Computed values

formula & system & method & remark & E(solute at its as-cleaved free-surface site) − E(solute on a substitutional site in bulk Ru) [eV] \\
\hline
Ag solute at the (11-22)[1-100] symmetrical tilt grain boundary in hcp Ru & solute concentration at the boundary of 1 atom/0.95 nm² & DFT-r2SCAN & not checked against measurements; the host has moments that may be an artifact & -2.17 \\